Simulation summary

| Crystal | Symmetry | Theory | Shear modulus (VRH average) [GPa] | Hill Young's modulus E_H [GPa] | Elastic modulus C11 [GPa] | Elastic modulus C12 [GPa] | Elastic modulus C13 [GPa] | Elastic modulus C33 [GPa] |
|---|---|---|---|---|---|---|---|---|
| Sc3Sb2Te | P-3m1 | MACE-MPA-0 (machine-learned potential) | 39.15 | 97.14 | 111.3 | 31.50 | 44.36 | 99.02 |